| Crystal | Symmetry | System | Functional | Result |
|---|---|---|---|---|
| W5Ge3 | P63/mcm | +2.25% biaxial strain in the (0001) plane, other dimensions held | PBEsol | DOS within ~0.4 eV of EF 0.738 states/eV per atom; energy relative to the unstrained structure 27.07 meV/atom; mean in-plane stress (negative in compression) 11.75 GPa |
| NaCaAsO4 | Pnma | +4.5% biaxial strain in the (001) plane | LDA | computed direct band gap 3.329 eV |
| ordered Ga1.5Al0.5O3 | No. 8 | - | WC | electron effective mass 0.26 m_0 |
| SnS2 | - | sheet, +0.75% biaxial strain in its plane | PBE0@PBE | valence band maximum below the vacuum level 7.70 eV |